First-principles data

[r²SCAN+D3(BJ)] CH7P7O4 in Pc, -1% biaxial strain in the (100) plane (remark: doubtful: the result may have an error that comes from the set-up or the analysis): electron effective mass m* = 2.53 m_e
[r²SCAN+D3(BJ)] TaPt2Se3Te3 in Cm, at 8 GPa: a = 18.63 Å, lattice parameter b = 3.698 Å, c lattice constant = 5.610 Å, density = 10.24 g/cm3, mean nearest-neighbor separation = 2.539 Å, shortest Ta nearest-neighbour distance = 2.445 Å
[optB88-vdW] SnGeSe2 in C2/m, -1% uniaxial strain along [0001]: calculated band gap E_g = 0.00 eV
[r²SCAN] La3Pd4Ag4 in Immm, on the lattice of La3Pd4Zn4: θ_D^el = 190.8 K
[GGA-PBEsol] FeNi9Cu2 in P4/mmm, +1.2% uniaxial strain along [001]: V/N = 10.6 Å^3/atom
[r²SCAN+D3(BJ)] C10H12N2 in Cc, external pressure of 0.5 GPa (remark: without LO-TO splitting): top zone-centre optical mode = 3192 1/cm
[r²SCAN+rVV10] LiMgBN2 in I-4m2: V/N = 12.5 Å^3/atom
[optB88-vdW] Sb3Se3O2 in I4/mmm, at the lattice parameters of Bi3Se3O2: calculated band gap E_g = 0.00 eV